{"compound": "glassy HfSiO4", "system": "one H2O molecule, min.-energy site, 1 cell, d(center–nearest atom) = 2.52 Å in pristine glass, min. contact d(H···O) = 2.16 Å", "method": "r²SCAN+rVV10", "remark": "not checked against measurements; a learned potential made the glass; for the intact gas, which may also react with the glass", "binding energy of the dissolved species in the host (free gas as zero, negative if bound) [eV]": -1.40, "solution-energy zero-point correction ΔE_ZPE [eV]": 0.10}
{"compound": "clean (0001) facet of Ru", "system": "reaction HfI4 → HfI3* + I* at a full inhibitor layer of butylphosphonic acid (bound by BuPO3H2 → PC4H10O3* + ½ H2; 5.7 per nm²), less one molecule per cell,, slab cell with a surface area of 1.57 nm²", "method": "optB88-vdW//r²SCAN+rVV10", "remark": "not checked against measurements; from a constrained structure, not a true saddle; includes a rearrangement of the surface; the inhibitors move aside, over an unknown barrier; the reference layer relaxed to a lower form; the top may be a constrained point on the way into the layer", "saddle-point energy relative to the isolated reactants [eV]": 1.70, "transition-state energy difference between the inhibited and uninhibited surfaces (inhibited − uninhibited, each at its best site) [eV]": 6.34}